Computed values

bixbyite indium oxide (space group Ia-3), Al-Mo pair (Al_In–Mo_In), charge +1, spin 1, on the In site with 6 O at a mean 2.18 Å and the In site with 6 O at a mean 2.19 Å, about C1 symmetry, nucleus: Mo with 6 O at 2.01 to 2.17 Å, part of the defect and with the most spin | r2SCAN on HSE06 geometries (remark: transition-metal guests' couplings missed their lab check; the orbital term is left out, and may be large) | isotropic hyperfine coupling constant a_iso of ⁹⁵Mo 74.7 MHz | anisotropic ⁹⁵Mo hyperfine constant b (A∥ = a + 2b) -9.21 MHz